Computed values

tetragonal VZr8 (I4/mmm), -3% biaxial strain in the (001) plane; DFT (PBEsol) (remark: doubtful); energy relative to the unstrained cell 3.548 meV/atom
CaAuGa6 (P4/mmm), -3% biaxial strain in the (001) plane; MACE-MPA-0 (machine-learned potential); energy relative to the unstrained cell 5.132 meV/atom; mean in-plane stress, positive in tension -1.277 GPa
tetragonal Al5Co2Ni (I4mm), +2.4% uniaxial strain along [100], other dimensions held; EAM (force field); energy relative to the unstrained cell 5.398 meV/atom; uniaxial stress, positive in tension 5.687 GPa
tetragonal Al2Ru (I4/mmm), +0.5% uniaxial strain along [001]; DFT (PBEsol); energy relative to the unstrained cell 0.220 meV/atom; uniaxial stress, positive in tension 1.091 GPa
orthorhombic Hg2S4TeZn3 (Imm2), +1.6% biaxial strain in the (001) plane, other dimensions held; DFT (r2SCAN); energy relative to the unstrained cell 4.769 meV/atom; mean in-plane stress, positive in tension 2.046 GPa
trigonal AsCa2I (P3m1), +2.25% shear strain between [0001] and [1-100]; DFT (r2SCAN); energy relative to the unstrained cell -0.019 meV/atom; shear stress -0.008 GPa
orthorhombic Fe3MnNi8 (Fmmm), +4.5% shear strain between [001] and [010]; MEAM (force field); energy relative to the unstrained cell 6.521 meV/atom; shear stress 4.093 GPa
SrNb2O6 (P-31m), -1.6% biaxial strain in the (0001) plane; SevenNet-0 (machine-learned potential); energy relative to the unstrained cell 5.202 meV/atom; mean in-plane stress, positive in tension -3.458 GPa
wolframite-type indium niobate, -2% biaxial strain in the (001) plane; DFT (PBEsol); energy relative to the unstrained cell 9.015 meV/atom; mean in-plane stress, positive in tension -5.832 GPa
monoclinic In3Pt7 (C2/m), +1.6% uniaxial strain along [010]; SevenNet-0 (machine-learned potential); energy relative to the unstrained cell 0.885 meV/atom; uniaxial stress, positive in tension 1.041 GPa
trigonal Ni2Si6Ti (P-3m1), -3% biaxial strain in the (0001) plane; DFT (r2SCAN) (remark: doubtful); energy relative to the unstrained cell 28.07 meV/atom
orthorhombic C2HfN2Ti3 (Pmmm), +1% biaxial strain in the (001) plane; MACE-MPA-0 (machine-learned potential); energy relative to the unstrained cell 3.838 meV/atom; mean in-plane stress, positive in tension 5.750 GPa
IrN2 (P21/c), -2.25% biaxial strain in the (100) plane; DFT (r2SCAN) (remark: doubtful: two programs disagree under PBEsol); energy relative to the unstrained cell 29.48 meV/atom
orthorhombic As4B2In3Sb (Imm2), -3.6% uniaxial strain along [100], other dimensions held; DFT (PBEsol) (remark: doubtful); energy relative to the unstrained cell 9.939 meV/atom
monoclinic BeCuGaSe3 (Cc), -0.5% biaxial strain in the (001) plane; MACE-MPA-0 (machine-learned potential); energy relative to the unstrained cell 0.442 meV/atom; mean in-plane stress, positive in tension -0.685 GPa
trigonal Cd3SSe2 (P3m1), +2.4% uniaxial strain along [0001]; DFT (PBEsol); energy relative to the unstrained cell 2.900 meV/atom; uniaxial stress, positive in tension 1.547 GPa